Calculated properties

r2SCAN meta-GGA run on a-InGaZnO4 at a low density of 5.53 g/cm³, O atom (neighbours Ga at 1.83 Å (which has 4 O), Zn at 1.90 Å (4 O), Zn at 1.92 Å (5 O); 2.51 Å from the defect) at interstitial H (charge 0; as H on metal; nearest metals Zn at 1.8 Å, Zn at 1.8 Å, Zn at 2.5 Å, Zn at 2.6 Å and Ga at 2.8 Å) (remark: a learned potential made the glass; the structure isn't a minimum in HSE06; this form is never the stable one in HSE06) finished: spin-up minus spin-down s-electron count in the atomic PAW sphere = 0.002 electrons, p-electron spin moment of the atom within its PAW sphere = 0.064 electrons